r2SCAN+rVV10 run on unsupported 6-cation-layer (001) slab cleaved from ferroelectric o-Hf0.5Zr0.5O2 (Pca21), P ∥ c, alt. Hf/Zr planes, 1×2 cell, 1 O²⁻ per 53 Å² relocated from (−) face to (+) face (remark: not checked against measurements; it may have no barrier to the lower form; only metastable) finished: surface stress along the 5.04 Å cell edge (tensile positive) = 0.21 N/m, surface stress f⊥ (perpendicular to the 5.04 Å cell edge, positive for tension) = 1.85 N/m, shear surface stress abs(f12) (axis 1 along the 5.04 Å lattice vector) = 0.47 N/m